DFT results

## AlZnAsSe [Pmm2, No. 25], temperature: 300
Boltzmann equation in PET-MAD, on a structure that the potential relaxed and DFT didn't results
average lattice thermal conductivity at 300 K from the Boltzmann transport equation with a machine-learned potential: 17.88 W/mK
κ_L along the highest-κ_L direction (BTE, MLIP, 300 K): 21.34 W/mK
smallest principal value of the MLIP-based BTE lattice thermal conductivity tensor at 300 K: 14.88 W/mK
MLIP-based Boltzmann-transport lattice thermal conductivity anisotropy (highest/lowest direction) at 300 K: 1.43
directionally averaged lattice thermal conductivity κ_L of the isotopically pure crystal at 300 K from the phonon BTE with an ML potential: 18.37 W/mK
average fractional linewidth Γ/ω at T = 300 K from the phonon BTE with an ML potential: 1.01 %

## CsGaSb4 (cesium gallium antimonide) [Pnma, No. 62], temperature: 600, bands: hse06, carriers: electrons, doping: 19
AMSET without the carriers' screening of phonons (r²SCAN's bands fitted to HSE06's, with spin-orbit coupling) results
Fröhlich scattering fraction for electrons in the impurity-free crystal at 600 K: 80 %
polar optical phonon scattering rate of electrons in the pure crystal at 600 K: 31.6 per ps
electrical conductivity at an electron concentration of 10¹⁹ cm⁻³ and 600 K (AMSET): 219 S/cm
n-type Seebeck coefficient S (10¹⁹ cm⁻³, 600 K, AMSET): -257 μV/K

## AlInAuAgTe4 [I-4, No. 82]
r²SCAN+rVV10 results
atomic volume: 31.5 Å^3/atom

## K4ZnO3 (potassium zinc oxide) [Cc, No. 9]
r²SCAN results
net magnetic moment μ: 0.00 μB/atom

## Tl4PbBi3 intermetallic [P4/mmm, No. 123]
r²SCAN results
formation enthalpy: 0.02 eV/atom

## zinc-blende aluminum arsenide [F-43m, No. 216]
evGW0 from r²SCAN results
lowest direct quasiparticle bandgap at the evGW₀ level: 3.28 eV
observed: smallest direct gap 3.02 eV (300 K)

## YGe2Si6O [R-3m]
HSE06 results
calculated bandgap: 0.87 eV

## Er4Pt3Ga intermetallic [Pmm2, No. 25]
linear response in r²SCAN results
electron-phonon coupling constant λ: 0.43